formula; symmetry; case; functional; remark; ⟨d⟩ from the Ag site to its 4 NNs [angstrom]
AgGaSeTe; R3m; fixed InGaSeTe cell; PBE+D3(BJ); doubtful; 2.683